DFT results

pseudomorphic Nb overlayer on clean MgO(100) by r2SCAN+rVV10 → biaxial misfit strain relative to the film's own bcc (100) plane (tensile positive) -9.9 %, coherency strain relative to fcc (100) with the same volume per atom (tensile positive) 1.1 %
amorphous HfO2 surface with an OH density of 6.7 nm⁻², reaction O-H* + MoO2Cl2 → O-MoO2Cl* + HCl at a full inhibitor layer of (dimethylamino)trimethylsilane (bound by SiMe3(NMe2) + H* → SiC3H9* + C2H7N; 2.5 per nm²), lateral cell area 1.19 nm², under 10 Pa of gas by transition-state theory on r2SCAN+rVV10 (remark: not checked against measurements; an unconfirmed saddle; one patch of a glass that a learned potential made; with estimated vibrations) → log₁₀ of the net reaction rate per surface site (s⁻¹) at 250 °C, side reactions ignored 2.2, log₁₀ of the net reaction rate per surface site (s⁻¹) at 400 °C, side reactions ignored 1.5, log₁₀ of the net reaction rate per surface site (s⁻¹) at 550 °C, side reactions ignored 1.2
an O vacancy near the interface of Al2O3 on As-terminated GaAs(001), 1.8 Å into the amorphous Al2O3 from interface 1, the upper As-terminated (001) face of GaAs against Al2O3, total charge +1, reaction: H in the O vacancy → the vacancy + H on a nearby anion by HSE06 + transition-state theory with a kT/h prefactor (remark: one path at one site in one model; not checked against measurements) → log10 of the zero-point-energy-corrected forward reaction frequency in Hz (s⁻¹) at 125 °C -11.2, log10 of the zero-point-energy-corrected forward reaction frequency in Hz (s⁻¹) at 400 °C -1.1, log10 of the ZPE-corrected reverse rate constant in s⁻¹ at 125 °C 2.6, log10 of the ZPE-corrected reverse rate constant in s⁻¹ at 400 °C 7.1
amorphous In-Zn oxide (In:Zn = 1:1), O atom (bonded to 1 In and 3 Zn; 3.17 Å from the defect) at an O vacancy (charge 0; the missing O was bonded to 2 In and 2 Zn; nearest metals Zn at 1.6 Å, In at 2.0 Å, Zn at 2.1 Å, In at 2.3 Å and Zn at 3.4 Å) by r2SCAN (remark: such values missed their lab check; a learned potential made the glass; it may ionize in a larger cell) → C_Q(¹⁷O) -1.78 MHz, quadrupolar asymmetry parameter ηQ 0.29
clean (10-10) surface of AlN, C atom (bonded to 3 H and C; one of 2 alike) of intact adsorbed iPrOH, areal coverage of 1.08 per square nanometer by HSE06 ΔSCF on r2SCAN+rVV10 geometries (remark: not checked against measurements; at best metastable, as a reacted form is lower) → core-level C 1s binding-energy shift (relative to C bonded to 3 H and C in gaseous iPrOH) -0.15 eV
oxygen interstitial in a TiN(001)/amorphous Al2O3/TiN(001) sandwich with 5.2 additional oxygen atoms per nm², 2.1 angstrom from the electrode's outer atomic plane at interface no. 2, 8.6×10¹³ per square centimetre by LAK (remark: one site in one model; the defect moves or rebonds away from this site; includes another atom's leaving its site; includes a wider rearrangement of the stack; not checked against measurements) → ΔEf at the gate-electrode Fermi level, O2 molecules as reference -1.91 eV
(01-12) surface of α-AlF3 at its pentacoordinate site, reaction Al(C2H5)3* → Al vacancy + Al(C2H5)3(g) at a top Al atom (originally bonded to 5 F), periodic surface cell, 1.92 nm² in area by r2SCAN+rVV10 (remark: not checked against measurements; a state may be metastable) → etch product desorption energy 2.57 eV
4-cation-layer unsupported (110) slab of anatase TiO2 (space group I41/amd), zero adsorbate coverage by HSE06 on r2SCAN+rVV10 geometries (remark: not checked against measurements; the k-mesh can miss a band edge) → electron affinity from the bulk CBM, averaged over both surfaces 4.14 eV
α-quartz SiO2 [P3221], C on O's site next to C on Si's site, charge -1, spin 1/2, about C1 symmetry by DD-PBE0 on HSE06 geometries (remark: this charge is never the stable one) → total spin population on the C atoms 0.84 electrons, total spin population on the O atoms 0.13 electrons, total spin population on the Si atoms 0.03 electrons
regular Al-O bond near the interface of Al2O3 on As-terminated In0.5Ga0.5As(001), 1.0 Å into the amorphous Al2O3 from interface 1, the upper As-terminated (001) face of In0.5Ga0.5As against Al2O3, total charge 0, reaction: Al-O + H2 → Al-H + H-O by r2SCAN (remark: one path at one site in one model; the bonds that change differ from those named; not checked against measurements) → Ea (forward) 2.21 eV, barrier height for the reverse reaction 0.28 eV, EFS − EIS 1.94 eV
2×1-reconstructed Si(100) with each dimer atom terminated by one H, reaction Si-H* + CoCp2 → Si-Co(C5H5)* + CpH (ligand exchange on a hydrogen-ended surface), slab model with a 1.18 nm² lateral cell by transition-state theory on r2SCAN+rVV10 (remark: not checked against measurements; a spin crossing wasn't calculated; the products lie above the transition state) → log10 k (s⁻¹) for barrier crossing from the adsorbed state, 100 °C -4.9, log10 k (s⁻¹) for barrier crossing from the adsorbed state, 200 °C -1.1, log10 k (s⁻¹) for barrier crossing from the adsorbed state, 300 °C 1.4, log10 k (s⁻¹) for barrier crossing from the adsorbed state, 400 °C 3.2
the reaction SiH2F* → SiHF* + H* on Si-terminated tetragonal WSi2(112) by harmonic transition-state theory on r2SCAN+rVV10//rev-vdW-DF2 (remark: the same calculation in rev-vdW-DF2 missed its lab check on barriers; the surface itself rearranges) → log10 of the backward rate constant in site⁻¹ s⁻¹ at 300 °C and unit coverages 3.3
Si-terminated fluorite CoSi2(111) / one sheet of h-BN / Si-terminated fluorite CoSi2(111) junction, listed from the bottom up, matched at 4:9:4 surface cells, close-packed rows parallel, the two leads twinned, taking the sheet's zigzag rows by r2SCAN+rVV10 (remark: an idealized interface) → interlayer spacing (between the h-BN and the upper CoSi2) 3.35 Å, shortest B-Si distance (between the h-BN and the upper CoSi2) 3.41 Å, shortest N-Si distance (between the h-BN and the upper CoSi2) 3.36 Å
one N atom replacing one O atom in amorphous In-Ga-Zn oxide (In:Ga:Zn atomic ratio 2:1:1), O site originally coordinated by Ga (1.79 Å), Zn (1.93 Å) and In (2.08 Å) by HSE06 (remark: a learned potential made the glass; not checked against measurements, and a related check on crystals missed; a single hole may be bound too weakly; one site in one model) → donor ionization energy (+1/0) 0.56 eV, (0/-1) level's depth below the conduction band minimum 0.06 eV, (+1/0) level relative to the valence band maximum 1.78 eV, acceptor ionization energy (0/-1) 2.29 eV
Br_Al defect 4.7 Å below the Al(111) surface by rev-vdW-DF2 (remark: this method missed its lab check on pure metals) → Br_Al defect formation energy with chemical potentials fixed by gas-phase HBr minus ½ H2 for Br and the elemental solid for Al 1.67 eV
Al8Mo3 [C2/m, monoclinic], Al-on-Mo antisite, the 4i Mo site, cell with β = 101° by RPBE + defect scattering theory (remark: not checked against measurements; only the initial slope, as a whole at.% may add far less; may not be converged with the cell's size) → average residual resistivity per at.% over crystal directions, dilute limit 4230 μΩ cm per at.%
OH⁻-induced splitting of SiH2(OH)-SnH3 (SiGeSn model cluster) at its Si–Sn bond under aqueous conditions, 3 additional explicit H₂O, etchant at 1 mol L⁻¹, associative reaction path by LC-ωPBE-D3(BJ)/SMD//B3LYP-D4 (remark: this method missed its lab check; the change with temperature is unreliable) → log10 k (Eyring, per bond, k in s⁻¹, 80 °C, 1 M etchant) 4.4
the aqueous cleavage of the Si-O bond of Si(OH)3-OH by NH3, 3 further explicit waters, etchant at 1 mol/L, an alternative to the lowest path found, associative path by DLPNO-CCSD(T)/CBS//B3LYP-D4 plus ωB97M-V/SMD solvation (remark: this method missed its lab check) → Gibbs free energy barrier at 25 °C (largest rise from the reactants or any preceding minimum) 123.4 kJ/mol
clean monoclinic ZrO2(-111) surface, surface O atom (bonded to 2 Zr, and to Si of the adsorbate; 0.1 Å above the adsorbate-free surface's top heavy atom) beside reacted SiHMe3 (split into C3H9Si (on O) and H (on Zr)), areal coverage of 0.75 per square nanometer by r2SCAN ΔSCF on r2SCAN+rVV10 geometries (remark: its lab check passed, but had no case like this; other products may be lower) → binding energy Eb of the oxygen 1s level with respect to the vacuum level of the surface without adsorbates (calibrated to one measured line) 536.06 eV, EB(O 1s) − EB(substrate O 1s) 0.91 eV, O 1s CLS in the initial-state approximation, relative to the substrate peak 0.21 eV, O 1s final-state shift vs. the substrate line 0.70 eV
K atom inserted into amorphous Zn2SiO4, electron chemical potential at midgap by HSE06 on r2SCAN geometries (remark: not checked against measurements; a learned potential made the glass) → charge state with the lowest formation energy 1 e
4H-CSi, Mo replacing Si, Si(k) site, total magnetization 1 μ_B (q = +1) and 2 μ_B (q = 0) by HSE06 + one-dimensional multiphonon theory (remark: from an extrapolated curve; other routes probably dominate; such values missed their lab check badly, and real capture can be far faster) → direct NMP hole capture cross section, 300 K, charge state 0 2.6e-19 cm², direct NMP hole capture cross section, 150 K, charge state 0 2.8e-19 cm², direct NMP hole capture cross section, 450 K, charge state 0 3.7e-19 cm², Cp (300 K, direct multiphonon capture, defect charge q = 0 before capture) 2.4e-12 cm³/s, activation energy of the hole capture cross section near 300 K for charge state 0 0.01 eV
amorphous 10:1:1 indium-gallium-zinc oxide, In atom (with a share of the trapped electrons; neighbours O at 2.20, 2.20, 2.25 and 2.31 Å; nearest metal In at 2.99 Å; 1.68 Å from the defect) at an O vacancy (charge 0; the missing O was bonded to 3 In; nearest metals In at 1.7 Å, In at 2.1 Å, In at 2.1 Å, In at 3.1 Å and In at 3.6 Å) by HSE06 ΔSCF on r2SCAN geometries (remark: not checked against measurements; a learned potential made the glass) → XPS chemical shift ΔEb of the In 3d level relative to its mean in the defect-free film -0.17 eV
an extra Sc atom in amorphous SiO2, charge 0, mean over cells' lowest sites by r2SCAN+rVV10 on r2SCAN geometries (remark: not checked against measurements; a learned potential made the glass) → insertion energy relative to bulk Sc 0.32 eV, solution energy with a gas-phase Sc atom as reference -3.88 eV
amorphous indium gallium zinc oxide (In:Ga:Zn = 1:3:2 in atomic ratio) with interstitial hydrogen, independent structural model 4 with 168 atoms by r2SCAN (remark: a learned potential made the glass; the activation energy is too high, to judge by measurements) → activation energy for long-range migration out of the deepest trap site, charge +1 1.33 eV
otherwise clean Si(001)-2×1, with its top layer of Ge, reaction GeH2* → GeH* + H* (decomposition of an adsorbed fragment; the group's H moves to a surface Ge atom that is bonded to its site) bridging neighbouring atoms of two dimers in one row (Ge and Ge), 2.36 nm² cell by RPBE//r2SCAN+rVV10 (remark: r2SCAN+rVV10 missed its lab check on barriers; a lower path may exist; the reference surface relaxed to a lower form) → energy barrier 1.02 eV, activation energy for the back reaction 0.97 eV
wurtzite GaN with Gd on 16.7% of the cation sites, (0001) film at +3% biaxial strain, one quasi-random Ga40Gd8N48 cell, lowest unconstrained path found for polarization reversal in 48 formula units by HSE06 on r2SCAN+rVV10 geometries (remark: 4f levels left out) → theoretical band gap (at the transition state) 2.5 eV
the gas-phase reaction Sb(OEt)3 → Sb(OEt)2 + OEt by a collision-limit estimate on PBE0-D3(BJ) (remark: not checked against measurements) → log10 k∞ (s⁻¹), upper bound, 200 °C -13.2, log10 k∞ (s⁻¹), upper bound, 300 °C -7.5, log10 k∞ (s⁻¹), upper bound, 400 °C -3.4
In-Ga-O in the amorphous phase (In:Ga at. ratio 1:1), O atom (bonded to 2 In and 1 Ga; to 3 In and 1 Ga without the defect; 1.61 Å from the defect) at interstitial H (charge -1; as a hydroxyl; nearest metals Ga at 2.6 Å, In at 2.6 Å, In at 2.6 Å, In at 2.7 Å and In at 3.2 Å) by r2SCAN (remark: such values missed their lab check; a learned potential made the glass; it may ionize in a larger cell; metals trap two of the electrons, and in HSE06 such forms are almost never as stable as charge +1) → C_Q(¹⁷O) 3.47 MHz, quadrupolar asymmetry parameter ηQ 0.46
*NH2NH → *NHNH + *H over Ru(0001) by rev-vdW-DF2 → dTS(N-H), breaking bond 1.52 Å, imaginary frequency of the transition state (magnitude, rigid slab) 1306 cm-1, transition-state net Bader charge of the adsorbate -0.45 e, ΔZPE‡ (forward) -0.28 eV
[Mn(C2O4)(H2O)4] (solvent: water), octahedral, sextet, ligand bound by 2 carboxyl O; ligand, in any protonation state: oxalate by ωB97M-V/SMD//B3LYP-D4 with no outer waters → minimum WBI of the Mn–O bonds to the ligand's carboxyl donor atoms 0.18, highest Mn–O(carboxyl) Wiberg bond order 0.19, Mn–OH₂ bond order (Wiberg) 0.14
gas-phase reaction Ru(CO)4(NMe3) → Ru(CO)4 + NMe3 by a collision-limit estimate on CCSD(T)//PBE0-D3(BJ) (remark: not checked against measurements) → log10 k∞ (s⁻¹), upper bound, 200 °C 7.4, log10 k∞ (s⁻¹), upper bound, 300 °C 9.6, log10 k∞ (s⁻¹), upper bound, 400 °C 11.1
the reaction SiClCH2CHCH2* → CH2CHCH2* + SiCl* on Si-terminated MnP-type RhSi(011) (axes b < a < c) by RPBE//rev-vdW-DF2 → barrier height from the adsorbed reactant to the transition state 0.38 eV